With PBEsol on rescaled r2SCAN geometries, we obtain for C bound to the V vacancy in VSi2 (P6_222, no. 180) (C next to 4 Si and 1 V) (remark: not checked against measurements) a ZPE-uncorrected E_bind(C_i–vacancy) with attraction taken as positive of 0.76 eV and a trapping energy of interstitial carbon at the vacancy (positive if trapping is favourable, including r2SCAN zero-point energy) of 0.76 eV.